Computed values

GGA-PBE run on Mn2HgGe (Pmmm, orthorhombic) finished: formation energy from the elements = 0.21 eV per atom
MACE-MPA-0 (machine-learned potential) run on LiCuS2 (Pnnm, orthorhombic) finished: formation energy from the elements = -0.52 eV per atom
DFT-LDA run on Al2SeS (P-3m1, trigonal) finished: formation energy from the elements = -0.84 eV per atom
rVV10 run on TaVCN (R3m, rhombohedral) (remark: doubtful: it includes the strain energy of another functional's geometry) finished: formation energy from the elements = -0.73 eV per atom
GGA-PBEsol run on Sc5In2N7 (C2/m) finished: formation energy from the elements = -1.43 eV per atom
DFT-LDA run on Ge4SSe3 (Cc, monoclinic) (remark: doubtful: it includes the strain energy of another functional's geometry) finished: formation energy from the elements = -0.24 eV per atom
rev-vdW-DF2 run on TaRu (P4/mmm), started as Cmmm (remark: doubtful: it includes the strain energy of another functional's geometry) finished: formation energy from the elements = -0.32 eV per atom
DFT-LDA run on CaSrTi2O6 (P4/mmm, tetragonal) (remark: doubtful: it includes the strain energy of another functional's geometry) finished: formation energy from the elements = -3.53 eV per atom
DFT-LDA run on Ag2ZnSnS4 (I-4) (remark: doubtful: it includes the strain energy of another functional's geometry) finished: formation energy from the elements = -0.42 eV per atom
DFT-LDA run on CrNbS2Se2 (P3m1) (remark: doubtful: it includes the strain energy of another functional's geometry) finished: formation energy from the elements = -0.82 eV per atom
DFT-LDA run on InBP2 (P-4m2, tetragonal) finished: formation energy from the elements = 0.02 eV per atom
GGA-PBE run on GaAl2N3 (Cm, monoclinic), Cm order with 39% unlike pairs (remark: doubtful: it includes the strain energy of another functional's geometry) finished: formation energy from the elements = -1.01 eV per atom
PBE+U run on Mn3AsO4F3 (R3, rhombohedral) finished: formation energy from the elements = -2.25 eV per atom
DFT-LDA run on InAlSeTe2 (R3m, rhombohedral) finished: formation energy from the elements = -0.39 eV per atom
AM05 run on In4P3As (P-4m2, tetragonal) finished: formation energy from the elements = -0.21 eV per atom
GGA-PBE run on Ta2ZnSn (Pmmm) finished: formation energy from the elements = 0.16 eV per atom
GGA-PBE run on Ag4Sn (Ccce, orthorhombic) finished: formation energy from the elements = 0.11 eV per atom
SevenNet-0 (machine-learned potential) run on BaMnPAs (I4/mmm, tetragonal) finished: formation energy from the elements = -0.75 eV per atom
PW91 run on Pb4GeSeTe4 (R3m, rhombohedral) finished: formation energy from the elements = -0.40 eV per atom
PBE+D3 run on GaBSb2 (R3m, rhombohedral) (remark: doubtful: it includes the strain energy of another functional's geometry) finished: formation energy from the elements = 0.27 eV per atom
DFT-LDA run on WMoS2Se2 (P-6m2) (remark: doubtful: it includes the strain energy of another functional's geometry) finished: formation energy from the elements = -0.87 eV per atom
GGA-PBEsol run on CuIn5S8 (F-43m, cubic) finished: formation energy from the elements = -0.57 eV per atom
GGA-PBEsol run on Sn2CSi5 (P-42m, tetragonal) finished: formation energy from the elements = 0.36 eV per atom
PBE+U run on RbCrSi3O8 (P-1, triclinic) finished: formation energy from the elements = -2.93 eV per atom